Task: estimate the DFT (r2SCAN) result for AlMnY (Pnma, orthorhombic).
Answer: first-neighbor distance r(Mn–Al) 2.65 Å and first-neighbor distance r(Y–Mn) 3.12 Å